First-principles data

indium aluminum arsenide (In₅Al₂As₇) [I4̄m2], mercury substituting for indium (HgIn) (site 1 of 3), 1-in-10 replacement | HSE06 | calculated largest spacing between adjacent energy levels near the Fermi level 0.536 eV | calculated energy separation between the highest filled and lowest empty states 0.000 eV
molybdenum copper selenide (MoCu₃Se₄) [P4̄3m], sulfur substituting for selenium (SSe), 1-in-16 replacement | BEEF-vdW | near-Fermi-level density of states (DOS, window half-width ≈ 0.4 eV) 0.758 states/eV per atom
SrSiO₃(010) surface [Pna2₁], 5.6 Å thick layer | r2SCAN | ionization potential (IP) 5.44 eV
Sc2BiSbO8 [Cmmm], (010) surface, 10.4 Å film | HSE06 | calculated band gap E_g 2.24 eV
VAl₁₂ intermetallic [Im3̄], (001) facet, 11.3 Å thick layer | HSE06 (remark: doubtful: it includes the strain energy of another functional's geometry) | surface energy γ 1.17 J m⁻²
cobalt gold nitride (Co₃AuN) [Pm3̄m], neutral gold monovacancy (VAu), 35-atom supercell, elemental reference states | MACE-MPA-0 (machine-learned potential) | formation energy 1.19 eV
InAlAsSb [R3m], Ga substituting for Al, 1 in 7 | r2SCAN | substitution energy 0.15 eV
La3Pd3Ge, (010) film, about 9 Å thick (on the ordered crystal's own axes) | r2SCAN | work function 3.25 eV
cesium manganese chloride (Cs₂MnCl₆) [Fm3̄m], neutral manganese self-interstitial (Mnᵢ), 36-atom supercell | r2SCAN+rVV10 | calculated largest spacing between adjacent energy levels near the Fermi level 0.423 eV | calculated energy separation between the highest filled and lowest empty states 0.000 eV
Mn₂Pt₆Ni intermetallic [Fmmm], (001) facet, 17.4 Å thick layer | PBEsol (remark: not the ground state) | magnetization M 0.93 μB per atom
Mg₄Au₃In intermetallic [R3̄m], (101̄0) facet, 6.8 Å thick layer | r2SCAN | average distance from each atom to its closest neighbor 2.732 Å | slab thickness between the outermost nuclei 6.085 Å | closest atom–atom distance 2.644 Å
ZrFeRhGa intermetallic [F4̄3m], (110) facet, 8.6 Å thick layer | LDA | magnetization M 0.20 μB per atom
Ni₄Yb₂As₃P [Amm2] | PBEsol (remark: doubtful: it relaxed to a cell whose proportions differ from the given one's by over 8%) | bulk modulus B_0 120 GPa
Ca4Y3ScTe8 [R-3m] | r2SCAN | cell parameter a 8.737 Å | unit cell dimension c 21.83 Å
CaAg₂Zn₂ intermetallic [I4/mmm], indium substituting for silver (InAg), 1-in-10 replacement | PBEsol | substitution energy -0.17 eV
MnFe₅CoNi₅ intermetallic [P4mm] | SevenNet-0 (machine-learned potential) | bulk modulus B_0 160 GPa
molybdenum nickel phosphide (MoNiP) [Pnma], (010) facet, 10.9 Å thick layer | HSEsol (remark: doubtful: it includes the strain energy of another functional's geometry) | surface energy γ 2.32 J m⁻²
NbCaSi₂O₇ [C2], neutral oxygen monovacancy (VO) (site 1 of 4), 33-atom supercell | v2-sregTM | near-Fermi-level density of states (DOS, window half-width ≈ 0.4 eV) 0.572 states/eV per atom
SnTe2 [C2/m], Sb substituting for Te, 1 in 16 | rVV10 (remark: doubtful) | substitution energy 0.23 eV
Ca2CdSb2 [Cmc21], (100) surface, 9.2 Å film | PBEsol+D3(BJ) | CBM depth below vacuum 3.42 eV
SnCsF₂Br(010) surface [Cm], 10.7 Å thick layer | r2SCAN | ionization potential (IP) 5.81 eV
scandium sulfide (Sc₄S) [R3̄m] | r2SCAN+SOC | near-Fermi-level density of states (DOS, window half-width ≈ 0.4 eV) 1.253 states/eV per atom
magnesium cadmium zinc selenide (MgCd₂Zn₂Se₅) [R3m], (112̄0) facet, 4.1 Å thick layer | HSE03 | calculated lowest direct bandgap 2.988 eV
rubidium lithium fluoride (RbLi₂F₃) [I4/mmm], neutral fluorine monovacancy (VF) (4-fold site), 30-atom supercell | revTPSS | net spin magnetisation per cell 1 μB | largest on-site spin moment 0.029 μB
HfTa2Nb3N6 [P-6m2] | AM05 | near-Fermi-level density of states (DOS, window half-width ≈ 0.4 eV) 0.231 states/eV per atom
SnMo₃S₆Se₂ [P3m1], arsenic substituting for sulfur (AsS) (site 2 of 6), 1-in-18 replacement | rVV10 | near-Fermi-level density of states (DOS, window half-width ≈ 0.4 eV) 0.166 states/eV per atom
ordered WS₁.₅Te₀.₅ [P2/m], nanosheet, 2 ML | HISS | ionization potential (IP) 6.28 eV
Ti₃Hf₂CN₄(110) surface [I4mm], 8.7 Å thick layer | PBEsol | work function 2.75 eV
TlO4Br [Pnma], Cd substituting for Tl, 1 in 4 | TPSS (remark: doubtful: it includes the strain energy of another functional's geometry) | substitution energy 0.88 eV
Mg2Ni3In3 [P63/mcm], neutral H interstitial, 32-atom cell, from the pure elements | r2SCAN+rVV10 | formation energy -0.17 eV
Y₃Ru₂Ni intermetallic [P4/mmm] | r2SCAN | cell parameter a 3.408 Å | unit cell dimension c 10.03 Å
lead tin telluride (Pb₆SnTe₇) [R3̄], phosphorus substituting for tellurium (PTe) (next to 5 Pb and 1 Sn), 1-in-14 replacement | r2SCAN (remark: doubtful) | substitution energy 1.34 eV